DFT results

mTASK run on brownmillerite-type C2A, Se atom occupying an Al lattice site (Se(Al)) (4-fold site), substitution level 1/8 finished: net spin magnetic moment per cell = 1 μB, maximum spin magnetic moment on a single atom = 0.414 μB
vdW-DF2 run on LaH2Cl, neutral Cl vacancy (V(Cl)) in a sheet, 72-atom host supercell (remark: doubtful) finished: electron affinity χ = 4.2 eV